Simulation summary

crystal	symmetry	case	method	mean outward shift of the defect site's first shell of neighbours [Å]	largest shift of a host atom [Å]
Sr₂FeCoO₆	Fm-3m	neutral V(Sr) center, 40-site supercell	DFT-LDA	0.045	0.076
In₃GaP₄	P-4m2	neutral V(P) center (next to 4 In), +1.6% biaxial strain in the (001) plane of the ordered structure, 32-atom supercell	GGA-PBE	-0.186	0.201
AuCuSn₂	P-6m2	neutral V(Sn) center (next to 6 Au), 32-site supercell	GGA-PBEsol	0.030	0.112
AlSb	-	neutral V(Al) center, 32-site supercell	DFT-LDA	-0.394	0.394
Nb₂MoN₃	Cmcm	neutral V(Nb) center, 36-site supercell	r²SCAN	0.102	0.112
MgAg₂Cd	Fm-3m	neutral V(Ag) center, 32-site supercell	GGA-PBEsol	-0.094	0.118
MgCoO₂	Pc	neutral V(O) center (next to 3 Co and 1 Mg), 32-site supercell	GGA-PBEsol	-0.155	0.310
Sn2GeSeTe2	P3m1	neutral Sn vacancy (next to 6 Te), 24-atom cell	r²SCAN	-0.037	0.393
Ge₃Si₃N₈	Pm	neutral V(N) center (site 3 of 8), 28-site supercell	GGA-PBEsol	-0.081	0.153
CoNi	R-3m	neutral Co-on-Ni antisite, 32-atom cell	r²SCAN	-0.002	0.003
calcite-type ZnCO₃	-	neutral Zn(C) center, 40-site supercell	GGA-PBEsol	0.472	0.472
TiGeO₄	Cmmm	neutral V(Ge) center, 24-site supercell	GGA-PBE	0.209	0.499
In₂Ga₂As₃Sb	P1	neutral Sb(As) center (site 2 of 3), 32-site supercell	GGA-PBE	0.134	0.138
CrVO3	R3c	neutral V vacancy, 40-atom cell	GGA-PBEsol	0.139	0.156
InGaN₂	P3m1	neutral V(In) center (site 1 of 3), 36-site supercell	GGA-PBEsol	0.084	0.197
Hf2Zr2C3N	R-3m	neutral Hf vacancy, 32-atom cell	r²SCAN	0.123	0.145